Simulation summary

* Zn3Rh2La (P6/mmm, No. 191): SOGGA formation energy -0.48 eV per atom
* dicobalt germanide (Fm-3m, No. 225): HSE06 (remark: doubtful) spin polarization near the Fermi level -67.03 %, largest local magnetic moment (spin contribution) 0.757 μB